DFT results

Calculations on N diffusion along the symmetric tilt grain boundary of hcp Ru with boundary plane (10-13) and tilt axis [1-210] with RPBE (remark: the same calculation in r2SCAN missed its lab check) yield an E_seg relative to the most stable bulk Ru site (negative = bound) of -1.26 eV. Calculations on B diffusion along the coincidence interface of Ru(0001) with Ta-terminated WC-type TaN(0001) (16:13 coincidence cell, rotation angle 13.9°, TaN strained by 2.2% and 2.2%) with DFT-r2SCAN (remark: this method missed its lab check; an idealized interface) yield an E_seg relative to the most stable bulk Ru site (negative = bound) of -1.74 eV.